Simulation summary

wurtzite GaN with Li on 4.17% of the cation sites and P on 4.17% of the cation sites (stress-free, one quasi-random Ga44Li2P2N48 cell, uniform polarization reversal through the layered hexagonal structure) was studied in r2SCAN+rVV10 (remark: not checked against measurements), where its switching barrier equals 458.8 meV per formula unit, its energy of the reversed state relative to the start, with the dopants left in place equals 2.2 meV per formula unit and its spontaneous polarization (half the charge switched along c) equals 135.5 μC/cm².
Within PBE0-D3(BJ) on r2SCAN+rVV10 geometries, the reaction Y-O + HBr → Y-Br + H-O of one molecule with one Y-O bond in amorphous Y2O3 (at one 2.2 Å bond picked as typical, with the attacked Y bonded to 6 O, and the leaving O to 4 Y at angles of 104°, 106° and 134° to the bond) (remark: the same calculation in r2SCAN+rVV10 missed its lab check on reaction energies; a learned potential made the glass; other bonds change too; the search is unsure in glasses with a metal; the molecule falls apart with no barrier; the attacked bond doesn't fully break) is found to have a reaction energy (from the free gas and the empty glass, negative if favourable) of -0.24 eV.
Within r2SCAN, an O atom (bonded to 4 In; 3.10 Å from the defect) at interstitial H (charge -1; as a hydroxyl; nearest metals In at 2.5 Å, In at 2.7 Å, In at 2.9 Å, In at 2.9 Å and In at 3.1 Å) in am-In2O3 (remark: such values missed their lab check; a learned potential made the glass; the structure isn't a minimum in HSE06; it may ionize in a larger cell; metals trap two of the electrons, and in HSE06 such forms are almost never as stable as charge +1) is found to have a quadrupole coupling C_Q of ¹⁷O of -3.06 MHz and a field-gradient asymmetry η of 0.69.
Within PBEsol on r2SCAN geometries, one impact of a neutral 50 eV Ar atom on MgO(100) surface without adsorbates (incident along the normal, aimed at a point 0.1 Å from the middle of the widest gap between the top atoms, on a line that passes 1.40 Å from O at the top and 1.45 Å from Mg at the top, slab at 0 K, at the moment of the greatest force on the projectile) (remark: not checked against measurements; one trajectory, not a mean) is found to have a potential energy (relative to the slab at rest and the projectile far away) of 17.95 eV.